Calculated properties

Compound  Symmetry  Functional  Calculated band gap [eV]
SnTl2ZnP4  I-42m, No. 121  HSE12s  0.68